Q: What does PBEsol give for Mn<sub>2</sub>CoSn(110) surface (F-43m) (film thickness 8.4 Å)?
A: The electron work function is 4.44 eV.

Q: What does v2-sregTM give for MoCr<sub>8</sub>(101) surface (I4/mmm) (film thickness 10.8 Å)?
A: The electron work function is 4.14 eV.

Q: What does HSE06 give for Sr4MgZnSb3As (Cm)?
A: The ρ<sub>calc</sub> is 4.566 g/cc, the nearest-neighbor distance averaged over all atoms is 2.930 Å, the unit-cell parameter a is 17.28 Å, the b-axis lattice constant is 4.611 Å, the cell parameter along the c axis is 8.037 Å and the lattice parameter β (conventional cell) is 90.81 °.

Task: estimate the r2SCAN+SOC result for Ag on the Cu site (Ag<sub>Cu</sub>) (8-fold site) in YCu<sub>3</sub>Ga<sub>2</sub> (Cmmm) (1/18 substitution).
Answer: DOS near E<sub>F</sub> (about ±0.4 eV) 0.350 states/eV per atom

Task: estimate the MACE-MPA-0 (machine-learned potential) result for Sr<sub>5</sub>Mg<sub>4</sub>Zn (P4/mmm).
Answer: frequency of the lowest Γ-point optical mode (negative values denote imaginary frequencies) 40.96 cm^-1

Q: What does PET-OMat-S (machine-learned potential) give for a neutral missing Mg atom (v<sub>Mg</sub>) in MgZn<sub>2</sub>S<sub>2</sub>Te (P3m1) (supercell size: 54 atoms, reference: pure elements)?
A: The defect formation enthalpy ΔH<sub>f</sub> is 3.71 eV.

Q: What does HSEsol give for neutral H at an interstitial site (H<sub>i</sub>) in Ba<sub>2</sub>TiNbO<sub>6</sub> (Fm-3m) (supercell of 30 atoms)?
A: The DOS near E<sub>F</sub> (about ±0.4 eV) is 0.212 states/eV per atom.

Q: What does PET-MAD-S 1.6 (machine-learned potential) give for a neutral Ca vacancy (site 1 of 2) in Ca2Au2PSb (P3m1) (24-atom cell, from the pure elements)?
A: The defect formation enthalpy ΔH<sub>f</sub> is 3.36 eV.

Q: What does PET-OMat-S (machine-learned potential) give for Ti5Ni7 (P-3m1)?
A: The volume per atom is 13.1 Å³ per atom.

Q: What does HSE06 give for a neutral O vacancy (site 3 of 3) in Ca2CoTeO6 (P21/c) (40-atom cell)?
A: The mean radial displacement of the defect's first coordination shell (positive outward) is 0.004 Å and the largest displacement of a host atom is 0.159 Å.

Q: What does AM05 give for Sc on the Mo site (Sc<sub>Mo</sub>) in scheelite-type strontium molybdate (I4<sub>1</sub>/a) (1/4 substitution) (remark: doubtful: it includes the strain energy of another functional's geometry)?
A: The substitution energy is 4.99 eV.

Q: What does HSE06 give for Mg<sub>3</sub>Cd<sub>4</sub>S<sub>6</sub>Se (Cm)?
A: The calculated width of the largest electronic gap close to E<sub>F</sub> is 2.570 eV and the calculated ε(lowest unoccupied) − ε(highest occupied) is 2.570 eV.

Q: What does PBEsol give for lanthanum antimonide(110) surface (P4/mmm) (film thickness 17.5 Å)?
A: The E<sub>surf</sub> is 0.77 J m-2.

Task: estimate the HSE06 result for HfZrBi (Pnma) (remark: doubtful: it includes the strain energy of another functional's geometry).
Answer: formation enthalpy -0.33 eV/atom

Task: estimate the HSE06 result for HfAg<sub>3</sub>(100) surface (P4/nmm) (film thickness 9.6 Å).
Answer: DOS near E<sub>F</sub> (about ±0.2 eV) 0.309 states/eV per atom

Task: estimate the HISS result for Ti<sub>4</sub>NiPt<sub>3</sub>Ge<sub>4</sub> (P-43m).
Answer: longitudinal wave velocity of the polycrystalline aggregate 5.541 km/s, transverse wave speed c<sub>T</sub> in a polycrystalline solid 2.942 km/s and elastic-constant Debye temperature T<sub>D</sub> 384.3 K